{"compound": "the reaction SiCl2N(C(CH3)(NCH3))(CH3)* → Me-amd* + SiCl2* on Ni-terminated δ-Ni2Si(100) (axes b < a < c)", "system": "Me-amd: N,N'-dimethylacetamidinate", "method": "optB88-vdW//rev-vdW-DF2", "remark": "the same calculation in rev-vdW-DF2 missed its lab check", "forward activation barrier from the adsorbed reactant [eV]": 0.41}
{"compound": "amorphous phase of In-Ga-Zn-O with 5:1:3 cation stoichiometry", "system": "O atom (bonded to 3 In and 1 Zn; 2.77 Å from the defect) (the highest in shift of 3 such) at interstitial H (charge -1; as H on metal; nearest metals In at 2.0 Å, In at 2.0 Å, Zn at 2.4 Å, Zn at 2.8 Å and In at 3.6 Å)", "method": "r²SCAN", "remark": "not checked against measurements; a learned potential made the glass; usually not the lowest form at this charge; without the cell's charged background, about 0.2 eV higher per unit of positive charge; with the core hole its sign may differ", "initial-state O 1s binding energy relative to the average for oxygen in the defect-free film [eV]": 0.09, "O 1s binding energy shift without final-state effects, relative to the same atom in the absence of the defect [eV]": 0.00}
{"compound": "the reaction NO* → N* + O* on Al/Ni-terminated NiAl(110)", "method": "harmonic transition-state theory on r2SCAN+rVV10//rev-vdW-DF2", "remark": "the same calculation in rev-vdW-DF2 missed its lab check on barriers", "log10(kf/s⁻¹) at 200 °C": 9.9, "log10(kf/s⁻¹) at 300 °C": 10.4, "log10(kf/s⁻¹) at 400 °C": 10.8, "log10(k_rev/s⁻¹) at 300 °C, per site at unit coverages": -13.0}
{"compound": "aqueous conversion of [Fe(OH)3(H2O)]⁻ (distorted tetrahedral, quintet) to [Fe(OH)3]⁻ (trigonal planar, quintet)", "system": "reaction balanced with liquid water", "method": "LC-ωPBE-D3(BJ)/SMD//B3LYP-D4 with no outer waters", "remark": "not checked against measurements", "change in standard Gibbs free energy at 25 °C [kJ mol⁻¹]": -19.7}
{"compound": "amorphous In-Zn-O with In:Zn = 1:5", "system": "H atom (neighbours Zn at 1.71 Å (which has 3 O), Zn at 1.72 Å (4 O); nearest O at 2.35 and 2.70 Å) at an O vacancy holding two H (charge +1; as two H on metals; the missing O was bonded to 4 Zn; nearest metals Zn at 1.8 Å, Zn at 1.9 Å, Zn at 2.3 Å, Zn at 2.4 Å and Zn at 3.1 Å)", "method": "r²SCAN", "remark": "a learned potential made the glass; the structure isn't a minimum in HSE06; this form is never the stable one in HSE06", "local s spin magnetization inside the PAW sphere [electrons]": 0.120}
{"compound": "BaAuSn3", "space_group": "I4mm", "system": "r2SCAN structure", "method": "r2SCAN + Boltzmann transport with a constant mean free path", "remark": "not checked against measurements", "orbital MR (B ⊥ I, Bλ = 100 T nm, three-axis average) [%]": 1.3, "orbital MR (B ⊥ I, Bλ = 1000 T nm, three-axis average) [%]": 23, "orbital magnetoresistance with field parallel to current (average of three axes, B times mean free path = 100 T nm) [%]": 0.36, "orbital magnetoresistance with field parallel to current (average of three axes, B times mean free path = 1000 T nm) [%]": 3.7}
{"compound": "single silver atom on free-standing graphene with a triple vacancy", "system": "at its adsorption site", "method": "r2SCAN+rVV10", "Bader charge on the Ag atom [e]": 0.45, "Hirshfeld magnetic moment of Ag [μ_B]": 0.00, "net spin moment [μ_B]": 0, "r_min(Ag–C) [Å]": 2.12}
{"compound": "amorphous In-Ga-Zn oxide (In:Ga:Zn = 2:1:1)", "system": "In atom (bonded to 6 O; 2.76 Å from the defect) at interstitial H (charge +1; as a hydroxyl; nearest metals In at 2.4 Å, In at 2.5 Å, Ga at 2.6 Å, In at 2.8 Å and In at 3.0 Å)", "method": "HSE06 on r2SCAN geometries", "remark": "such values missed their lab check, which had only other elements; a learned potential made the glass", "indium-115 quadrupolar coupling C_Q [MHz]": 212}
{"compound": "H interstitial at the interface of coherently strained Si0.5Ge0.5 on Si(001)", "system": "4.1 Å from interface 1 into the Si, q = +1: bonded to 2 Si, q = -1: bonded to 1 Si", "method": "TASK", "remark": "one site in one model; the same calculation in HSE06 missed its lab check", "defect transition level (+1/-1) above EV of Si0.5Ge0.5 [eV]": 0.17}
{"compound": "dissociative electron attachment to gas-phase PdOCl yielding PdO⁻ + Cl", "method": "ωB97M-V//ωB97X-D3(BJ)", "remark": "not checked against measurements", "thermodynamic threshold energy at 0 K [eV]": 1.45}
{"compound": "dissociation of cyclo[CH2CH2CH2CH2CH2CH2CHCH]* into cyclo[CH2CH2CH2CHCH2CH2CHCH]* and H* on the Si-terminated IrSi(011) surface (axes b < a < c)", "method": "harmonic transition-state theory on RPBE//rev-vdW-DF2", "log10(kf/s⁻¹) at 200 °C": -8.8, "log10(kf/s⁻¹) at 300 °C": -5.1, "log10(kf/s⁻¹) at 400 °C": -2.4, "log10(k_rev/s⁻¹) at 300 °C, per site at unit coverages": -3.7, "log10 of the probability of reaction per surface impingement from the gas at 300 °C": -23.0}
{"compound": "substitutional S on the Si site at the Σ3 (111)[1-10] symmetric tilt grain boundary in NiSi2 (fluorite structure)", "system": "most open Si substitutional site, solute coverage 1/0.88 nm⁻²", "method": "r²SCAN", "remark": "not checked against measurements", "E_seg vs. substitutional solute in bulk NiSi2 (E_seg < 0: segregation favored) [eV]": -1.68}
{"compound": "monoclinic HfO2", "system": "F_{O}–H_{i} complex, charge +1, spin 1/2, on the O site with 3 Hf at a mean 2.08 Å, about C1 symmetry, nucleus: Hf with 7 O at 2.03 to 2.29 Å, 3.53 Å from the atom with the most spin", "method": "HSE", "remark": "hardly checked against measurements for such a metal; this charge is never the stable one; the orbital term is left out, and may be large; the isotropic part lacks core polarization", "¹⁷⁷Hf principal hyperfine coupling constant (smallest in magnitude) [MHz]": 13.6, "¹⁷⁷Hf HFC principal value Aii (second largest in magnitude) [MHz]": 14.8, "principal component of A(¹⁷⁷Hf) with the largest absolute value [MHz]": 14.9}
{"compound": "amorphous InGaZnO4 with 6.9 OH per nm²", "system": "Cl atom (bonded to Si; accepting 2 H bonds from O; one of 2 alike) of intact adsorbed Si2Cl6, coverage 0.86 per nm²", "method": "r2SCAN ΔSCF on r2SCAN+rVV10 geometries", "remark": "its lab check passed, but had no case like this; one small patch, and a learned potential made the glass; the surface is metastable, as it has a lower form; at best metastable, as a reacted form is lower; a bond of the surface opens", "chlorine 2p3/2 ionisation energy referred to the adsorbate-free surface's vacuum level after calibration against a single measured line [eV]": 203.40}
{"compound": "Si-Si bond-breaking attack of OH⁻(aq) on the SiHF2-SiH3 cluster model of silicon", "system": "3 added explicit waters, c(etchant) = 1 mol/L, along the associative path", "method": "B3LYP-D4/C-PCM", "remark": "this method missed its lab check", "free energy difference at 25 °C between the two points that fix the ωB97M-V barrier (upper minus lower) [kJ mol⁻¹]": 58.1}
{"compound": "interstitial O in amorphous Ga-Zn oxide (Ga:Zn = 2:1)", "system": "charge 0, as a peroxide ion, with O bonded to Ga at 1.89 Å, Zn at 2.10 Å, and O bonded to Ga at 1.95 Å, Zn at 2.16 Å, Zn at 2.22 Å", "method": "r²SCAN", "remark": "a learned potential made the glass", "internuclear separation of the bonded O–O pair [Å]": 1.503, "highest local vibrational mode frequency of the defect (harmonic, frozen host) [cm-1]": 867, "⟨q_Bader⟩ of those O atoms [e]": -0.71}